Calculated properties

amorphous InGaZnO4, O atom (bonded to 2 In, 1 Ga and 1 Zn; 3.78 Å from the defect) at interstitial H (charge +1; as a hydroxyl; nearest metals Zn at 2.2 Å, Ga at 2.4 Å, In at 2.7 Å, Ga at 2.8 Å and In at 2.9 Å) | r2SCAN (remark: such values missed their lab check; a learned potential made the glass) | ¹⁷O NMR quadrupolar coupling parameter C_Q: -3.12 MHz | EFG tensor asymmetry: 0.39